| Compound | Symmetry | Method | Result | expt. |
|---|---|---|---|---|
| cubic tripotassium bismuthide | - | DFT (r2SCAN) | density 3.40 g/cc; signed distance to the hull of all other phases (positive above) 13 meV per atom; E_coh per atom 1.71 eV atom⁻¹ | K3Bi (hexagonal, P63/mmc): density 2.98 g/cm³ (calculated density) |
| Sr2MgP2 | Ibam, no. 72 | r2SCAN+rVV10 | formation energy per atom -1.2 eV atom⁻¹ | - |